Computed values

a bilayer of GaSe-type Ga2SeTe (Te-Ga-Ga-Se from the bottom) on GaSe-type Ga2SeTe (Se-Ga-Ga-Te from the bottom) midway between AbbA BccB and AbbA CaaC stacking (stacking listed bottom to top, anions in uppercase) was studied in HSE06-D3(BJ) on r2SCAN+rVV10 geometries (remark: not checked against measurements; sensitive to the layer spacing, which this method didn't relax), where its stacking energy relative to AbbA BccB equals 28.68 meV per unit cell.

Within r2SCAN, heavily magnesium-doped AlSb (F-43m, 1.1×10²¹ dopant atoms/cm³ on 6.25% of the aluminum sites) (neutral dopant repeated periodically, cell clamped at the dopant-free r2SCAN+rVV10 lattice, SO coupling ignored) (remark: not checked against measurements) is found to have an E_VBM − EF (pristine host, rigid bands, equal hole concentration) of 0.272 eV and a DOS at the Fermi level in the rigid-band approximation (undoped host, same hole density) of 6.2e+21 per eV per cm³.

A Ga vacancy next to a Ge atom occupying a Ga lattice site in gallium nitride (spin magnetic moments of 3 and 2 μB in charge states +1 and 0, respectively) was studied in HSE06 (remark: the spin is unsure; such barriers missed their lab check, and real ones can be far lower), where its Marcus barrier for hole capture in charge state 0 equals 0.09 eV.

An O atom (bonded to 2 In and 2 Ga; to 1 In and 2 Ga without the defect; 2.73 Å from the defect) at interstitial H (charge -1; as a hydroxyl; nearest metals Ga at 2.5 Å, In at 2.5 Å, In at 2.9 Å, In at 2.9 Å and Ga at 2.9 Å) in a-InGaO (In:Ga = 2:1) was studied in r2SCAN (remark: not checked against measurements; a learned potential made the glass; metals trap two of the electrons, and in HSE06 such forms are almost never as stable as charge +1; includes a lasting rearrangement of the glass; without the cell's charged background, about 0.2 eV higher per unit of positive charge; with the core hole its sign may differ), where its initial-state oxygen 1s core-electron binding energy minus its mean value in the film without defects equals 0.44 eV and its ΔEB(O 1s, initial state) with respect to the same site in the defect-free cell equals 0.10 eV.

the reaction RhF6* → RhF5* + F* on Si-terminated MnP-type RhSi(011) (axes b < a < c) precovered with 20.2 Rh per nm² (1.58 nm² surface supercell) was studied in harmonic transition-state theory on r2SCAN+rVV10//rev-vdW-DF2 (remark: the same calculation in rev-vdW-DF2 missed its lab check on clean surfaces' barriers; an adsorbed state may be short-lived; may be too fast, as any rise to the separated fragments isn't counted), where its log10 kf(200 °C) in s⁻¹ equals 9.9, its log10 kf(300 °C) in s⁻¹ equals 10.4 and its log10 kf(400 °C) in s⁻¹ equals 10.7.

Within r2SCAN with HSE06 band edges, Re on Ga's site in Ga3AlP4 (P-43m) (an ordered alloy) (remark: such peaks were too low in GaN) is found to have a luminescence peak if a centre of charge +1 captures an electron radiatively of 1.55 eV.

Within LC-ωPBE-D3(BJ)/SMD//B3LYP-D4, F⁻-induced Si–O bond scission in the SiO2 model cluster Si(OSiH3)(OH)2-OSiH3 in water (1 extra explicit H2O, 1 M etchant, associative mechanism) (remark: this method missed its lab check; with so few waters the barrier may be far off) is found to have an overall free-energy barrier ΔG‡ (25 °C, largest climb from the reactants or any earlier minimum) of 53.9 kJ mol⁻¹ and a log₁₀(k_TST/s⁻¹) per bond (25 °C, [etchant] = 1 M) of 3.4.

Within DD-r2SCAN, a native Si interstitial in beta-silicon carbide (spin magnetic moments of 1 and 2 μB in charge states +3 and +2, respectively) (remark: the spin is unsure; depends on the cell's size; such values missed their lab check) is found to have a photon energy of vertical emission on electron capture at charge +3, if radiative of 0.52 eV, a vertical photoionization energy for electron emission from charge state +2 of 0.80 eV, a vertical transition energy for radiative hole capture, initial charge state +2 of 1.81 eV and a vertical valence-band-to-defect transition energy, initial charge +3 of 2.08 eV.